Calculated properties

1. one NH3 molecule on free-standing monolayer h-BN with a 16-atom hole (four rings, fused as in pyrene) whose 10 rim atoms each carry one H, the relaxed defect's two sides differ, and one is called the upper: r2SCAN+rVV10 zero-point correction to the energy relative to the free gas (at the transition state for passing through) 0.032 eV